Computed values

With r2SCAN+rVV10, we obtain for the SrVO3(001)/Pca2_1-Hf0.5Zr0.5O2(001)/SrVO3(001) heterostructure in short circuit with SrO electrode termination at both interfaces (8 cation planes thick, ordered alloy, cubic perovskite SrVO3 strained to fit the film, abrupt single-domain model, polarization counted from cubic fluorite, at the interface that the polarization points toward) (remark: not checked against measurements; the electrode is strained by up to 6.8%) an area-normalised count of contacts from film hafnium to electrode strontium of 15.1 per nm², a d_min(Hf_film–Sr_electrode) of 3.55 angstrom and an average contact length d_avg from hafnium in the film to strontium in the electrode of 3.67 angstrom.